Computed values

Calculations on a (010) thin film of C2NTe3Y6 (about 11 Å thick ({11-20} on the underlying hexagonal axes), with Se for the outermost Te) with DFT (PBEsol) yield a density of states within about 0.2 eV of the Fermi level of 0.418 states/eV per atom.
With SevenNet-l3i5 (machine-learned potential), we obtain for Zn-site Co (Co_Zn) in hexagonal Hf4N3Zn (P63/mmc, hexagonal) (1 in 6) a substitution energy of 0.60 eV.
With hybrid DFT (HSE06), we obtain for Cu-site Au (Au_Cu) in tetragonal CuPt6W (P4/mmm, tetragonal) (1 in 4) a density of states within about 0.4 eV of the Fermi level of 0.475 states/eV per atom.
Calculations on a neutral S vacancy (site 4 of 4) in WMo3S8 (P-6m2) (48-atom cell) with EV93 yield a calculated widest gap near the Fermi level of 0.225 eV and a calculated gap between filled and empty levels of 0.225 eV.